First-principles data

According to TASK, V_Si near the interface of SiO2 on polar 4H-SiC surfaces (interface model 3) (Si-face 4H-SiC (0001) with SiO2, interface 1, site 0.6 Å inside the 4H-SiC bonded to 3 C atoms and 1 O atoms) (remark: one site in one model; a metastable level in HSE06; the defect moves or rebonds away from this site; includes a wider rearrangement of the stack; the same calculation in HSE06 missed its lab check) has a thermodynamic transition level ε(0/-1) relative to the 4H-SiC valence band maximum of 1.80 eV.